DFT results

- Ba2CaMoO6 in Fm-3m: r2SCANh ΔEf -2.94 eV/atom
- Bi2O2Se in P-3: r2SCAN+D4 ρ 8.59 g/cm³, energy relative to competing phases 52 meV/atom
- CsCdNbS4 in I-4: r2SCAN total magnetic moment per atom 0.00 μB/atom
- orthorhombic BaLiBr3 in No. 62: HSEsol mean atomic volume 27.6 Å3/atom